DFT results

Compound  Functional  Remark  Result
glassy Pd-Zr-Ti-Mg (29 at.% Zr, 20 at.% Ti and 15 at.% Mg, balance Pd)  DFT-r2SCAN  a learned potential made the glass  volumetric mass density 7.060 g/cm³; ⟨CN⟩ 12.3; avg. bond length 2.966 angstrom; ΔE_form -0.380 eV per atom
amorphous Al52Si37K11 oxide  r²SCAN+rVV10  a learned potential made the glass  volumetric mass density 2.543 g/cm³; E-modulus 81.4 GPa; average coordination number of the cations 4.45; avg. bond length 1.926 angstrom; ΔE_form -3.05 eV per atom
Si34Al4.2B3.8O14.5N43.6 glass  r²SCAN+rVV10  a learned potential made the glass  volumetric mass density 2.921 g/cm³; E-modulus 218 GPa; average coordination number of the cations 3.97; avg. bond length 1.717 angstrom; ΔE_form -1.48 eV per atom
Te-Sb-Ge glass (40 at.% Sb and 6 at.% Ge, balance Te)  r²SCAN+rVV10  a learned potential made the glass  volumetric mass density 5.781 g/cm³; E-modulus 19.8 GPa; ⟨CN⟩ 2.68; avg. bond length 2.856 angstrom; ΔE_form 0.0225 eV per atom
Se-S-As-Ge glass (26.6 at.% S, 12 at.% As and 5 at.% Ge, balance Se)  a learned potential  -  volumetric mass density 3.561 g/cm³; atomic number density ρ0 32.63 atoms/nm³; ⟨r⟩ 2.222
amorphous Si42Se31Te27  r²SCAN+rVV10  a learned potential made the glass  volumetric mass density 3.755 g/cm³; E-modulus 24.5 GPa; ⟨CN⟩ 2.85; avg. bond length 2.401 angstrom; ΔE_form -0.154 eV per atom
Al23.9Hf10.5Si6.1O40.5N19 glass  r²SCAN+rVV10  a learned potential made the glass  volumetric mass density 5.169 g/cm³; E-modulus 163 GPa; average coordination number of the cations 4.76; avg. bond length 1.917 angstrom; ΔE_form -2.65 eV per atom
glassy Co-B-Fe (13 at.% B and 5 at.% Fe, balance Co)  DFT-r2SCAN  a learned potential made the glass  volumetric mass density 8.511 g/cm³; ⟨CN⟩ 12.4; avg. bond length 2.443 angstrom; ΔE_form 0.0633 eV per atom
tin zirconium zinc oxide glass (Sn0.71Zr0.15Zn0.14O1.86)  r²SCAN+rVV10  a learned potential made the glass  volumetric mass density 6.278 g/cm³; E-modulus 125 GPa; average coordination number of the cations 5.79; avg. bond length 2.071 angstrom; ΔE_form -2.01 eV per atom
silicon magnesium aluminum oxide glass (Si0.57Mg0.29Al0.14O1.64)  a learned potential  -  volumetric mass density 2.505 g/cm³; atomic number density ρ0 75.03 atoms/nm³; average coordination number of the cations 4.234
hafnium tantalum zirconium lanthanum oxide glass (Hf0.27Ta0.27Zr0.24La0.22O2.025)  r²SCAN+rVV10  a learned potential made the glass  volumetric mass density 7.416 g/cm³; E-modulus 119 GPa; average coordination number of the cations 6.51; avg. bond length 2.182 angstrom; ΔE_form -3.55 eV per atom
glassy Co-P (12 at.% P, balance Co)  DFT-r2SCAN  a learned potential made the glass  volumetric mass density 8.441 g/cm³; ⟨CN⟩ 12.3; avg. bond length 2.487 angstrom; ΔE_form -0.00793 eV per atom
glassy Fe-Co-P (16 at.% Co and 10 at.% P, balance Fe)  DFT-r2SCAN  a learned potential made the glass  volumetric mass density 7.543 g/cm³; ⟨CN⟩ 12.5; avg. bond length 2.570 angstrom; ΔE_form -0.0112 eV per atom
boron aluminum phosphorus oxide glass (B0.45Al0.32P0.23O1.73)  r²SCAN+rVV10  a learned potential made the glass  volumetric mass density 2.280 g/cm³; E-modulus 51.7 GPa; average coordination number of the cations 3.69; avg. bond length 1.558 angstrom; ΔE_form -2.70 eV per atom
tin zinc hafnium oxide glass (Sn0.54Zn0.35Hf0.11O1.65)  r²SCAN+rVV10  a learned potential made the glass  volumetric mass density 6.662 g/cm³; E-modulus 111 GPa; average coordination number of the cations 5.38; avg. bond length 2.048 angstrom; ΔE_form -1.94 eV per atom
Al-Lu-Zr-O glass (cation ratio Al:Lu:Zr = 76:16:8)  r²SCAN+rVV10  a learned potential made the glass  volumetric mass density 4.534 g/cm³; E-modulus 144 GPa; average coordination number of the cations 4.91; avg. bond length 1.925 angstrom; ΔE_form -3.34 eV per atom
amorphous Zn50Sn21In20Hf9 oxide  r²SCAN+rVV10  a learned potential made the glass  volumetric mass density 6.552 g/cm³; E-modulus 109 GPa; average coordination number of the cations 5.02; avg. bond length 2.060 angstrom; ΔE_form -1.89 eV per atom
Se-As-Sb glass (24 at.% As and 11.5 at.% Sb, balance Se)  a learned potential  -  volumetric mass density 4.548 g/cm³; atomic number density ρ0 33.03 atoms/nm³; ⟨r⟩ 2.419
Se-Ge-S glass (19 at.% Ge and 9 at.% S, balance Se)  r²SCAN+rVV10  a learned potential made the glass  volumetric mass density 4.000 g/cm³; E-modulus 12.4 GPa; ⟨CN⟩ 2.38; avg. bond length 2.351 angstrom; ΔE_form -0.0936 eV per atom
tantalum hafnium oxide glass (Ta0.58Hf0.42O2.29)  r²SCAN+rVV10  a learned potential made the glass  volumetric mass density 8.271 g/cm³; E-modulus 117 GPa; average coordination number of the cations 5.99; avg. bond length 2.026 angstrom; ΔE_form -3.29 eV per atom
glassy Co-Ta (12 at.% Ta, balance Co)  DFT-r2SCAN  a learned potential made the glass  volumetric mass density 10.43 g/cm³; ⟨CN⟩ 12.6; avg. bond length 2.560 angstrom; ΔE_form 0.0756 eV per atom
amorphous Ta68La32 oxide  r²SCAN+rVV10  a learned potential made the glass  volumetric mass density 7.374 g/cm³; E-modulus 84.1 GPa; average coordination number of the cations 6.27; avg. bond length 2.173 angstrom; ΔE_form -3.29 eV per atom
amorphous Si83La17 oxynitride with 62% N  r²SCAN+rVV10  a learned potential made the glass  volumetric mass density 3.652 g/cm³; E-modulus 152 GPa; average coordination number of the cations 4.53; avg. bond length 1.949 angstrom; ΔE_form -1.89 eV per atom
glassy Mo-B (27 at.% B, balance Mo)  DFT-r2SCAN  a learned potential made the glass  volumetric mass density 9.089 g/cm³; ⟨CN⟩ 12.0; avg. bond length 2.687 angstrom; ΔE_form 0.0296 eV per atom